First-principles data

According to r²SCAN with HSE06 band edges, interstitial Pd in La2Pd2O5 (space group P42/m) (in the growth that favours it most) (remark: further charges may be stable) has a defect formation energy at the valence band maximum (q = +2) of 0.58 eV. At the r²SCAN+rVV10 with HSE06 band edges level, an orthorhombic MoP₂(010) contact on orthorhombic LaAsTe(001) (remark: this method failed a lab check: a barrier's change between two metals on one substrate) shows a hole Schottky barrier of 0.14 eV. At the r2SCAN level, NiPd₆Pt₂ (space group C2/m, #12) shows a principal component of the electric field gradient at the nickel site of 2.56 ×10²¹ V/m², an EFG asymmetry (Ni) of 0.27, an absolute value of eQV_zz/h at the nickel nucleus of 10.0 MHz, a highest zero-field quadrupole resonance frequency of the Ni nuclei of 5.08 MHz, a principal component of the electric field gradient at the platinum site of -2.78 ×10²¹ V/m² and an EFG asymmetry (Pt) of 0.65. According to r²SCAN+rVV10 with HSE06 band edges, the cubic SrMnO₃(100)/tetragonal Ga₂AsP(001) [zincblende (100)] heterojunction (remark: this method missed its lab check) has a valence-band offset (SrMnO₃ minus Ga₂AsP) of -0.76 eV and a conduction-band offset (SrMnO₃ minus Ga₂AsP) of -0.57 eV. At the r²SCAN+rVV10 shifted to the HSE06 gap level, Ca₂SnSe₃ (space group Immm, #71) shows a n at 589 nm of 3.20. According to r2SCAN, Y₃MgZn (space group Cmcm, #63) has an absolute value of eQV_zz/h at the zinc nucleus of 0.430 MHz and a highest zero-field quadrupole resonance frequency of the Zn nuclei of 0.117 MHz. At the r²SCAN+rVV10 level, BaRhSi (space group P4/nmm, #129) shows a Drude plasma frequency of 2.30 eV, a root-mean-square Fermi velocity of 3.53 ×10⁵ m/s, a ρλ of 34.8 ×10⁻¹⁶ Ω m², a minimum unscreened plasma frequency of 1.40 eV, a largest intraband plasma frequency of 2.64 eV and a product of bulk resistivity and mean free path (ρ_0λ) along the optimal axis of 27.3 ×10⁻¹⁶ Ω m². At the HSE06 level, a pair made of Zr-site Ca and O-site N in monoclinic ZrO₂ (remark: Ca_Zr–N_O(+5) may not be converged) shows a net spin magnetic moment m_s at defect charge +5 of 0 μB. At the r2SCAN level, Mg₂Pt₆B (space group P4/mmm, #123) shows an energy of the lowest-lying plasmon of 22.03 eV. At the r2SCAN level, ScAuZn (space group Immm, #71) shows an absolute value of eQV_zz/h at the gold nucleus of 550 MHz and a highest zero-field quadrupole resonance frequency of the Au nuclei of 275 MHz. According to r²SCAN+rVV10, Ba₂ZnGa (space group R3m, #160) has a distance between the nearest zinc and gallium atoms of 2.63 Å, a distance between the nearest barium and gallium atoms of 3.42 Å and a distance between the nearest barium and zinc atoms of 3.43 Å. At the HSE06 + SOC level, hole-type charge carriers in olivine-type Ca₂SnS₄ shows a peak τ-scaled power factor σS²/τ at 300 K under the constraint abs(S) ≥ 100 μV K⁻¹ of 7.8 ×10¹⁰ W/(m K² s). According to r2SCAN, the 197Au Mössbauer spectrum of Zr₃RhPdAuZn₃ (space group P6̄, #174) has an Au Mössbauer ΔE_Q of 1.98 mm/s, a principal component of the electric field gradient at the gold site of 18.7 ×10²¹ V/m² and an EFG asymmetry (Au) of 0.00. At the r2SCAN level, Ni₁₃Pt₂ (space group P1̄, #2) shows a principal component of the electric field gradient at the platinum site of 9.22 ×10²¹ V/m² and an EFG asymmetry (Pt) of 0.26. At the r²SCAN + SOC level, VFeNi₆ (space group P4/mmm, #123) shows a MAE/V of -0.37 MJ/m³ and a magnetic anisotropy energy (MAE) of -0.10 meV per magnetic atom. At the r2SCAN level, Ta₄Mo₃Fe (space group Pmmm, #47) shows a Neel temperature of 205 K and a Θ_CW of 224 K. At the r2SCAN level, the 197Au Mössbauer spectrum of Y₄AuSe₃ (space group Cmmm, #65) shows an Au Mössbauer ΔE_Q of 3.09 mm/s, a principal component of the electric field gradient at the gold site of 28.3 ×10²¹ V/m² and an EFG asymmetry (Au) of 0.42. At the r²SCAN shifted to the HSE06 gap level, FrPt(SO₄)₂ (space group P1̄, #2) shows a direct absorption onset at α = 10 μm⁻¹ of 2.07 eV and a direct optical absorption coefficient α at λ = 589 nm of 17 per μm. At the r²SCAN + SOC level, Mg₃CrTa₃N₈ (space group R3̄m, #166) shows a Cr orbital moment for magnetization along [0.50 1 −0.09] of -0.021 μB, a Ta orbital moment for magnetization along [0.50 1 −0.09] of -0.001 μB and a Cr orbital magnetic moment (spin quantization axis along a) of -0.020 μB. At the r²SCAN with HSE06 band edges level, the O self-interstitial in CuNbO₃ (space group C2/m, #12) shows a classical ΔE_b for nonradiative electron capture at charge -1 of 0.22 eV. At the r²SCAN + SOC level, hole-type charge carriers in Li₃CuO₃ (space group P4₂/mnm, #136) (remark: The undoped crystal's own electrons and holes change the coefficient by 10 μV/K or more up to 10¹⁸ per cm³ at 900 K, and the second set's often at heavier doping and lower temperature too. Those values hang on the gap, and on giving electrons and holes the same relaxation time. r2SCAN usually makes a gap too narrow. HSE06 gives these bands a gap of 2.93 eV; The holes are so heavy that they may hop rather than move in bands, which the calculation assumes) shows a (S²σ/τ)_max at T = 300 K of 9.5 ×10¹⁰ W/(m K² s), a (S²σ/τ)_max at T = 600 K of 14 ×10¹⁰ W/(m K² s) and a (S²σ/τ)_max at T = 900 K of 16 ×10¹⁰ W/(m K² s). At the r2SCAN level, the amorphous Sc₀.₉Si₀.₁O₁.₅₅/3C-SiC insulator-semiconductor interface (remark: a learned potential made the glass; this method failed its lab check) shows a gate dielectric density of 3.573 g/cm^3 and an optical permittivity of the dielectric of 3.965. According to r2SCAN, the 193Ir Mössbauer spectrum of Ba₂Ir₂Si₂B (space group C2/m, #12) has an Ir Mössbauer ΔE_Q of 1.39 mm/s, a principal component of the electric field gradient at the iridium site of 9.00 ×10²¹ V/m² and an EFG asymmetry (Ir) of 0.01. According to HSE06 + SOC, hole-type charge carriers in SrCuScS₃ (space group Cmcm, #63) has a (S²σ/τ)_max at T = 300 K of 7.6 ×10¹⁰ W/(m K² s), a (S²σ/τ)_max at T = 600 K of 24 ×10¹⁰ W/(m K² s) and a (S²σ/τ)_max at T = 900 K of 41 ×10¹⁰ W/(m K² s). According to r2SCAN, RuRhPt (space group Pmmn, #59) has a principal component of the electric field gradient at the platinum site of 1.35 ×10²¹ V/m² and an EFG asymmetry (Pt) of 0.31. At the HSE06 + SOC level, electron carriers in ordered MoTe₁.₅Se₀.₅ (space group P3m1, #156) shows a peak τ-scaled power factor σS²/τ at 300 K under the constraint abs(S) ≥ 100 μV K⁻¹ of 16 ×10¹⁰ W/(m K² s). According to r²SCAN + SOC, LaYCo₂Ga₂ (space group P3̄m1, #164) has a MAE/V of 0.18 MJ/m³ and a magnetic anisotropy energy (MAE) of 0.068 meV per magnetic atom. According to r²SCAN with HSE06 band edges, N on O's site in Sm2O2(CN2) (space group P-3m1) (in the growth that favours it most) has a defect formation enthalpy with the Fermi energy at midgap of 1.14 eV. At the r²SCAN + SOC level, LaMn₄Al₈ (space group I4/mmm, #139) shows an orbital moment of Mn for c-axis magnetisation of 0.020 μB and a Mn orbital magnetic moment (spin quantization axis along a) of 0.013 μB. According to r²SCAN+rVV10, the hexagonal Zr(101̄1)/cubic Y₃Al₅O₁₂(110) interface has an interface dipole Δ of 1.17 eV. At the r2SCAN level, Ca2Ir2Sb (space group C2/c) shows an absolute value of eQV_zz/h at the iridium nucleus of 440 MHz and a highest zero-field quadrupole resonance frequency of the Ir nuclei of 236 MHz. At the HSE06 level, BaLa₂CoS₅ (space group I4/mcm, #140) shows a calculated min. direct gap of 2.50 eV.